Computed values

Calculations on Fr2PoCl4Br2(100) surface [I4/mmm, #139] (7.7 Å film) with DFT (r2SCAN) yield a calculated band gap of 3.55 eV.
With HSE12+SOC, we obtain for LaAgInGa(110) surface [F-43m, #216] (5.0 Å film) (remark: doubtful: the gap is so narrow that the bands may be crossed or inverted) a calculated band gap of 0.09 eV.
With BEEF-vdW, we obtain for Rb2PdH4(100) surface [P42/mnm, #136] (14.5 Å film) a calculated band gap of 2.68 eV.
Calculations on the (001) surface of Ni3Cu4 [C2/m] (10.4 Å film) with PBEsol+DMFT yield a calculated band gap of 0.00 eV.
Calculations on Mn2AlGa5 [C222, #21] with DFT-PBEsol yield a calculated band gap of 0.00 eV.
With DFT (r2SCAN), we obtain for Ag3PdAu2Sn8 [Pm, #6] a calculated band gap of 0.00 eV.
With hybrid DFT (HSE06), we obtain for Cs4AuBr3 [Cmmm, #65] a calculated band gap of 3.91 eV.
With PBEsol+DMFT, we obtain for Nb (columbium) [Fd-3m, #227] a calculated band gap of 0.00 eV. As measured, Nb (Im-3m) has a band gap of 0 eV (a metal, no gap).
Calculations on ScMn2Al4 [I4/mmm, #139] with hybrid DFT (HSE06) yield a calculated band gap of 0.00 eV.
Calculations on a (100)-oriented surface of PdF4 (palladium(IV) fluoride) [Fdd2, #43] (6.9 Å film) with HISS yield a calculated band gap of 2.47 eV.
With DFT-PBEsol, we obtain for the (010) surface of TlCuTiTe3 [P21/m] (5.8 Å film) a calculated band gap of 0.00 eV.
Calculations on PbTi2O5(100) surface [Pmmn, #59] (7.4 Å film) with hybrid DFT (HSE06) yield a calculated band gap of 4.36 eV.
Calculations on CsAu2P [Cmcm, #63] with hybrid DFT (HSE06) yield a calculated band gap of 1.67 eV.
With hybrid DFT (HSE06), we obtain for WPd3Cu2 [P4/mmm, #123] a calculated band gap of 0.00 eV.
With HSE12s+SOC, we obtain for Sr2HfS4(100) surface [Pbam, #55] (7.3 Å film) a calculated band gap of 2.14 eV.
With hybrid DFT (HSE06), we obtain for Co4Ni5 [I4/mmm, #139] a calculated band gap of 0.00 eV.